First-principles data

| Compound | Symmetry | Theory | Remark | Result |
|---|---|---|---|---|
| FeMgO$_{4}$Si olivine | - | r2SCAN+U | - | slope of ln(magnetic moment) vs. ln(volume) 0.05; bulk modulus B 133 GPa |
| Co5B2P | I4/mcm | r²SCAN | - | slope of ln(magnetic moment) vs. ln(volume) 2.23; bulk modulus B 211 GPa |
| Mn$_{2}$Zr$_{3}$ | C2/c | r²SCAN | - | slope of ln(magnetic moment) vs. ln(volume) 1.02; bulk modulus B 81.9 GPa |
| YMnPt6 | P4/mmm | r²SCAN | - | slope of ln(magnetic moment) vs. ln(volume) 0.48; bulk modulus B 202 GPa |
| Mn$_{4}$Si$_{2}$Zr | P4$_{2}$/mnm | r²SCAN | - | slope of ln(magnetic moment) vs. ln(volume) 1.48; bulk modulus B 110 GPa |
| B$_{3}$Co$_{7}$Nd$_{2}$ | P6/mmm | r²SCAN | 4f moments left out | slope of ln(magnetic moment) vs. ln(volume) 1.50 |
| CuO$_{8}$Ta$_{2}$Zn$_{2}$ | C2/c | r²SCAN | - | slope of ln(magnetic moment) vs. ln(volume) -0.05; bulk modulus B 139 GPa |
| B$_{2}$FeIr$_{5}$Mg$_{2}$ | P4/mbm | r²SCAN | - | slope of ln(magnetic moment) vs. ln(volume) 0.61; bulk modulus B 237 GPa |
| DyGeMn | Pnma | r²SCAN | 4f moments left out | slope of ln(magnetic moment) vs. ln(volume) 0.58; bulk modulus B 82.2 GPa |
| O$_{12}$V$_{5}$ | P2$_{1}$/c | r2SCAN+U | - | slope of ln(magnetic moment) vs. ln(volume) -0.07; bulk modulus B 45.8 GPa |
| Co$_{3}$Sn$_{4}$ | C2/m | r²SCAN | - | slope of ln(magnetic moment) vs. ln(volume) 2.02; bulk modulus B 97.4 GPa |
| BMnY | P4/nmm | r2SCAN+rVV10 | - | slope of ln(magnetic moment) vs. ln(volume) 0.73; bulk modulus B 79.3 GPa |